formula  space group  system  theory  remark  result
O vacancy near the Al2O3/4H-SiC(0001) interface  -  C-face (000-1) 4H-SiC/a-Al2O3 interface 2, site 5.3 Å into the Al2O3, bonded to 3 Al  HSE  one site in one model; not converged with the cell's size; a lower structure may be missing; this method missed its lab check  U_eff (q = +1) -0.95 eV
amorphous InGaZnO4 quenched at 270 K/ps  -  O atom (bonded to 2 In, 1 Ga and 1 Zn at 1.97 to 2.36 Å), non-defective cell, melt-quench realization 7  r²SCAN  such values missed their lab check; a learned potential made the glass  ¹⁷O quadrupolar coupling constant C_Q -1.71 MHz; asymmetry ηQ of the quadrupole coupling tensor 0.79
Si–H cleavage reaction of Si(OH)3-H with HF2⁻ in water  -  associative attack at 1 molar etchant, with 3 more water molecules included explicitly  PBE0-D3(BJ)/SMD//B3LYP-D4  this method missed its lab check  Gibbs free energy barrier at 25 °C (largest rise from the reactants or any preceding minimum) 54.3 kJ/mol; log10 of the reaction rate per bond in 1/s from the Eyring equation at 25 °C with 1 M etchant 3.3
the first transition state in the aqueous oxidation of the Ge-Sn bond of Ge(OH)3-SnH3 (a cluster model of GeSn) by HO2⁻  -  3 further explicit waters, etchant at 1 mol/L, multistep oxidation; at this point: Ge-O forms  B3LYP-D4/C-PCM  -  germanium–tin separation along the bond to the leaving group 2.620 angstrom; modulus of the imaginary frequency ωi 64 1/cm; bond-forming Ge–O distance 2.505 angstrom; entering group–reaction centre–leaving group angle 81 deg
monoclinic zirconia  P2_1/c, #14  interstitial Na atom  r²SCAN  a lower state may be missing  N_unpaired (q = +1) 0.0; N_unpaired (q = 0) 1
clean (111) surface of copper  -  reaction [C2H5O]* + Hf(NMe2)4 → NMe2* + [C2H5O]Hf(NMe2)3 (Hf(NMe2)4 = tetrakis(dimethylamido)hafnium) at a full inhibitor layer of ethanol (bound by EtOH → C2H5O* + ½ H2; 4.7 per nm²), less one molecule per cell,, 1.48 nm² supercell, gas pressure 10 Pa  transition-state theory on rev-vdW-DF2//r2SCAN+rVV10  not checked against measurements; from a constrained structure, not a true saddle; the top may be a constrained point on the way into the layer; with estimated vibrations  log10(r_net / s⁻¹) per site at 150 °C, competing reactions neglected -6.3; log10(r_net / s⁻¹) per site at 250 °C, competing reactions neglected -6.1; log10(r_net / s⁻¹) per site at 350 °C, competing reactions neglected -6.0
amorphous InGaZnO_x (In/Ga/Zn molar ratio 3/2/1)  -  O atom (bonded to 3 In and 1 Ga; 3.09 Å from the defect) at an O vacancy (charge 0; the missing O was bonded to 2 In and 2 Ga; nearest metals In at 1.9 Å, Ga at 2.2 Å, In at 2.3 Å, Ga at 2.4 Å and In at 2.9 Å)  r²SCAN  not checked against measurements; a learned potential made the glass; with the core hole its sign may differ  initial-state O 1s core-level binding energy shift relative to the O average in the defect-free film -0.03 eV; change in the atom's initial-state O 1s binding energy on introducing the defect -0.10 eV
CHF3 adsorbed on fluorinated monoclinic HfO2(001), with 7.6 bridging F per nm²  -  coverage 0.95 per nm², intact  rev-vdW-DF2//r2SCAN+rVV10  not checked against measurements; one of several forms of this termination; the surface is metastable, as it has a lower form  adsorption energy, defined as E(adsorbate/surface) − E(surface) − E(free adsorbate) -0.45 eV